Calculated properties

Crystal, Space group, Case, Theory, Remark, Surface energy per unit area [J m-2]
cubic MgHfPtZn, F-43m, "(110) surface, d_slab = 9.1 Å", r2SCAN+D3(BJ)+SOC, doubtful: it includes the strain energy of another functional's geometry, 1.88
orthorhombic BaCu2Ga5, Immm, "(010) surface, d_slab = 17.7 Å", PBEsol, -, 1.00
orthorhombic Y2GaTe, Cmcm, "(001) surface, d_slab = 10.3 Å", HISS, doubtful: it includes the strain energy of another functional's geometry, 1.12
monoclinic K2PuCl6, C2/m, "(110) surface, d_slab = 11.7 Å", LDA+U, doubtful: it includes the strain energy of another functional's geometry, 0.05
orthorhombic TaPt, Pmma, "(001) surface, d_slab = 9.9 Å", PBEsol, -, 2.63
Mg3Y3Zn2Al, P-62m, "(10-10) surface, 13.1 Å film", HISS, doubtful: it includes the strain energy of another functional's geometry, 1.35
tetragonal silver gallium sulfide, -, "(110) surface, d_slab = 4.0 Å", PBEsol, -, 0.37
Rb4IrO4, C2/m, "(010) surface, 12.9 Å film", HSE03, doubtful: it includes the strain energy of another functional's geometry, 0.55
orthorhombic ZrNb2C3, Immm, "(010) surface, d_slab = 9.0 Å", HSE12s+SOC, doubtful: it includes the strain energy of another functional's geometry, 1.56
rhombohedral CoPt2Al4, R-3m, "(0001) surface, d_slab = 20.3 Å", PET-MAD-S 1.6 (machine-learned potential), -, 1.53
LaRuAsO, P4/nmm, "(100) surface, 4.1 Å film", HSE06, doubtful: it includes the strain energy of another functional's geometry, 1.32
tetragonal RhPdBi4, P4/mmm, "(101) surface, d_slab = 11.6 Å", r2SCAN, -, 0.57
cubic Nb3Ga2C, P4132, "(001) surface, d_slab = 7.0 Å", SOGGA, doubtful: it includes the strain energy of another functional's geometry, 2.85
AlB2-type VB2, P6/mmm, "(10-11) surface, 3.9 Å film", mBEEF, doubtful: it includes the strain energy of another functional's geometry, 2.48
monoclinic MnFe2Ni3, C2/m, "(100) surface, d_slab = 11.1 Å", MEAM (force field), -, 2.08
tetragonal AuCu2, I41/amd, "(001) surface, d_slab = 11.5 Å", MACE-MPA-0 (machine-learned potential), -, 0.88
rhombohedral NiAgF2, R-3m, "(11-20) surface, d_slab = 8.7 Å", r2SCAN, -, 0.71
TlMnVCl6, P312, "(11-20) surface, 12.6 Å film", PBEsol, -, 0.18
SrCuBi, P63/mmc, "(11-20) surface, 4.6 Å film", r2SCAN+D3(BJ)-ATM+SOC, -, 0.80
rhombohedral Co3Ga4, R-3m, "(0001) surface, d_slab = 12.8 Å", PET-OMat-S (machine-learned potential), -, 1.26
orthorhombic TaPd2, Immm, "(010) surface, d_slab = 3.8 Å", r2SCAN, -, 2.51
B2 neptunium arsenide, -, "(110) surface, d_slab = 12.1 Å", r2SCAN, doubtful: it includes the strain energy of another functional's geometry, 0.63
monoclinic YSbS3, P21/m, "(010) surface, d_slab = 12.2 Å", LDA, doubtful: it includes the strain energy of another functional's geometry, 0.73
tetragonal Ta2NbGe2, P4/mbm, "(100) surface, d_slab = 3.4 Å", SevenNet-0 (machine-learned potential), -, 2.20